Calculated properties

## intermetallic Sc4AgIn2Ga(10-10) surface (#166), t_film = 7.0 Å
HSE results
work function φ: 3.6 eV

## LaRh4Sn6 (I-42m), (001) surface, 14.4 Å film
mBEEF results
work function φ: 4.9 eV

## intermetallic ScNiSn(100) surface (#62), t_film = 6.6 Å
HSE results
work function φ: 4.1 eV

## intermetallic Zr5Mo(110) surface (#123), t_film = 7.0 Å
r²SCAN results
work function φ: 4.1 eV

## Nb2NiS4Se2, Te_S (next to 3 Nb) in a sheet, 1 of 12 replaced
GGA-PBEsol results
remark: doubtful
work function φ: 5.3 eV

## intermetallic Ca4Pt3(0001) surface (#166), t_film = 7.9 Å
r²SCAN results
work function φ: 2.4 eV

## intermetallic WRuNi2(100) surface (#119), t_film = 7.4 Å
r2SCAN+rVV10 results
work function φ: 4.8 eV

## Sn2MnO2Cl2, S_Cl in a sheet, 1 of 10 replaced
r²SCAN results
remark: not the ground state; doubtful
work function φ: 5.0 eV

## chromium palladium carbide Cr2Pd2C (#166), (10-11) surface, t_film = 7.2 Å
r²SCAN results
remark: doubtful
work function φ: 4.4 eV

## intermetallic Ti2Bi(100) surface (#139), t_film = 6.1 Å
HSE results
work function φ: 4.1 eV

## AlB2-type ZrB2(10-11) surface, t_film = 12.9 Å
r2SCAN+SOC results
work function φ: 4.1 eV
experimental value: ZrB2 (P6/mmm): work function = 3.67 eV (extrapolated to 0 K; increases linearly with temperature, thermionic emission)

## Rh2Pt7 (P-31m), (10-10) surface, 16.5 Å film
GGA-PBEsol results
work function φ: 5.2 eV

## hafnium cobalt germanide HfCoGe (#62), (100) surface, t_film = 9.6 Å
GGA-PBEsol results
work function φ: 4.8 eV

## intermetallic V6Au(10-10) surface (#148), t_film = 9.7 Å
r2SCAN+D3(BJ)-ATM+SOC results
work function φ: 4.3 eV

## GeTe, Ge_Te^0 in a sheet, 36 atoms/cell
WC results
work function φ: 4.6 eV

## Hf2InC (R3m), (11-20) surface, 6.6 Å film
r2SCAN+SOC results
work function φ: 3.5 eV